1. gaseous [La(tBu)3]2: PBE0-D3(BJ) dipole moment 1.09 D, HOMO energy -4.99 eV, theoretical HOMO-LUMO gap 4.54 eV, zero-point energy 1877.7 kJ/mol, standard entropy at 298 K 978 J/(mol K), harmonic wavenumber of the strongest infrared band 2978 cm-1
2. gaseous [Ag(NEt2)]2: PBE0-D3(BJ) dipole moment 0.01 D, HOMO energy -5.36 eV, theoretical HOMO-LUMO gap 3.80 eV, zero-point energy 723.4 kJ/mol, standard entropy at 298 K 555 J/(mol K), harmonic wavenumber of the strongest infrared band 2935 cm-1
3. gaseous CH3SiH2CH2SiH2Cl: ωB97X-D3(BJ) dipole moment 1.85 D
4. gaseous Ge(NH2)2, name: diamidogermanium: ωB97M-V without VV10//ωB97X-D3(BJ) dipole moment 1.15 D
5. pair of neutral P and Re atoms in vacuum, lowest electronic state found, positive if the Re end is positive: scalar-relativistic r2SCAN dipole moment (2 Å apart) 1.27 D
6. gaseous [AlMe2(OAc)]2: PBE0-D3(BJ) dipole moment 1.71 D, HOMO energy -7.03 eV, theoretical HOMO-LUMO gap 6.20 eV, zero-point energy 652.8 kJ/mol, standard entropy at 298 K 644 J/(mol K), harmonic wavenumber of the strongest infrared band 1700 cm-1
7. gaseous Zr(NMe2)2(OH)2, name: bis(dimethylamido)dihydroxozirconium: ωB97M-V without VV10//ωB97X-D3(BJ) dipole moment 0.14 D
8. pair of neutral Mg and Kr atoms in vacuum, lowest electronic state found, positive if the Kr end is positive: scalar-relativistic r2SCAN dipole moment (3 Å apart) 1.71 D, dipole moment (3.25 Å apart) 1.12 D, dipole moment (3.5 Å apart) 0.71 D, dipole moment (3.75 Å apart) 0.43 D
9. gaseous SiMe3(iPr-amd), iPr-amd: N,N'-diisopropylacetamidinato: PBE0-D3(BJ) dipole moment 2.29 D, HOMO energy -6.06 eV, theoretical HOMO-LUMO gap 5.75 eV, zero-point energy 937.0 kJ/mol, standard entropy at 298 K 592 J/(mol K), harmonic wavenumber of the strongest infrared band 1712 cm-1
10. gaseous SeMeCl, name: chloro(methyl)selenium: ωB97M-V without VV10//ωB97X-D3(BJ) dipole moment 2.25 D
11. gaseous Al(OEt)2, name: diethoxoaluminium: ωB97M-V without VV10//ωB97X-D3(BJ) dipole moment 1.22 D
12. gaseous Ca(O2CH)2, name: bis(formato)calcium: ωB97M-V without VV10//ωB97X-D3(BJ) dipole moment 0.01 D
13. gaseous Ni(CO)3(NH3): PBE0-D3(BJ) dipole moment 4.99 D, HOMO energy -6.59 eV, theoretical HOMO-LUMO gap 5.24 eV, zero-point energy 164.5 kJ/mol, standard entropy at 298 K 413 J/(mol K), harmonic wavenumber of the strongest infrared band 2094 cm-1
14. gaseous BH2(OEt): PBE0-D3(BJ) dipole moment 1.76 D, HOMO energy -8.53 eV, theoretical HOMO-LUMO gap 8.07 eV, zero-point energy 242.4 kJ/mol, standard entropy at 298 K 303 J/(mol K), harmonic wavenumber of the strongest infrared band 2645 cm-1
15. gaseous Sn(NH2)4, name: tetraamidotin: ωB97M-V without VV10//ωB97X-D3(BJ) dipole moment 0.00 D
16. gaseous WCl(NH2), name: amidochlorotungsten: ωB97M-V without VV10//ωB97X-D3(BJ) (remark: a ground state's spin is unsure) dipole moment 3.17 D
17. gaseous [ZnH(OH)]2: PBE0-D3(BJ) dipole moment 0.01 D, HOMO energy -7.89 eV, theoretical HOMO-LUMO gap 7.30 eV, zero-point energy 106.3 kJ/mol, standard entropy at 298 K 345 J/(mol K), harmonic wavenumber of the strongest infrared band 446 cm-1
18. pair of neutral H and K atoms in vacuum, lowest electronic state found, positive if the K end is positive: scalar-relativistic r2SCAN dipole moment (1.2 Å apart) 3.10 D, dipole moment (1.3 Å apart) 3.77 D, dipole moment (1.4 Å apart) 4.40 D, dipole moment (1.5 Å apart) 4.96 D, dipole moment (1.6 Å apart) 5.47 D, dipole moment (1.8 Å apart) 6.35 D
19. pair of neutral He and I atoms in vacuum, lowest electronic state found, positive if the I end is positive: scalar-relativistic r2SCAN dipole moment (0.1 Å apart) 1.33 D, dipole moment (0.125 Å apart) 1.42 D, dipole moment (0.15 Å apart) 1.41 D, dipole moment (0.2 Å apart) 1.69 D, dipole moment (0.25 Å apart) 0.43 D, dipole moment (0.3 Å apart) 0.28 D
20. gaseous Ni(acac)2, acac: acetylacetonato: PBE0-D3(BJ) (remark: a ground state's spin is unsure) dipole moment 0.00 D, HOMO energy -6.22 eV, theoretical HOMO-LUMO gap 5.15 eV, zero-point energy 597.7 kJ/mol, standard entropy at 298 K 535 J/(mol K), harmonic wavenumber of the strongest infrared band 1645 cm-1
21. gaseous Ru(EtCp)2: ωB97X-D3(BJ) dipole moment 0.20 D
22. gaseous Rh(NH2NH)(CO)2: ωB97X-D3(BJ) dipole moment 3.92 D
23. pair of neutral Na and Sr atoms in vacuum, lowest electronic state found, positive if the Sr end is positive: scalar-relativistic r2SCAN dipole moment (1.1 Å apart) 2.27 D, dipole moment (1.2 Å apart) 2.29 D, dipole moment (1.3 Å apart) 2.29 D, dipole moment (1.4 Å apart) 3.06 D, dipole moment (1.5 Å apart) 2.75 D, dipole moment (1.6 Å apart) 2.38 D
24. pair of neutral Mg and Ag atoms in vacuum, lowest electronic state found, positive if the Ag end is positive: scalar-relativistic r2SCAN dipole moment (1.1 Å apart) 0.00 D, dipole moment (1.2 Å apart) -0.51 D, dipole moment (1.3 Å apart) -0.54 D, dipole moment (1.4 Å apart) -0.51 D, dipole moment (1.5 Å apart) -0.49 D, dipole moment (1.6 Å apart) -0.48 D
25. gaseous InMe2(NMe3), name: dimethyl(trimethylamine)indium: ωB97M-V without VV10//ωB97X-D3(BJ) dipole moment 3.99 D
26. gaseous SiCl3N(C(CH3)(NCH3))(CH3): PBE0-D3(BJ) dipole moment 7.37 D, HOMO energy -7.14 eV, theoretical HOMO-LUMO gap 6.40 eV, zero-point energy 363.5 kJ/mol, standard entropy at 298 K 482 J/(mol K)
27. gaseous W(CO)3(PH3), name: tricarbonyl(phosphine)tungsten: ωB97M-V without VV10//ωB97X-D3(BJ) dipole moment 6.64 D
28. gaseous MoCl(NH2), name: amidochloromolybdenum: ωB97M-V without VV10//ωB97X-D3(BJ) dipole moment 3.32 D
29. gaseous AsO2Br, name: bromodioxoarsenic: ωB97M-V without VV10//ωB97X-D3(BJ) dipole moment 2.48 D
30. pair of neutral H and Ag atoms in vacuum, lowest electronic state found, positive if the Ag end is positive: scalar-relativistic r2SCAN dipole moment (0.05 Å apart) 0.31 D, dipole moment (0.07 Å apart) 0.34 D, dipole moment (0.1 Å apart) 0.42 D, dipole moment (0.125 Å apart) 0.47 D, dipole moment (0.15 Å apart) 0.49 D, dipole moment (0.2 Å apart) 0.49 D
31. gaseous Re(O)H, name: hydridooxorhenium: ωB97M-V without VV10//ωB97X-D3(BJ) (remark: a ground state's spin is unsure) dipole moment 2.29 D
32. pair of neutral Cu and Ag atoms in vacuum, lowest electronic state found, positive if the Ag end is positive: scalar-relativistic r2SCAN dipole moment (2.2 Å apart) 0.40 D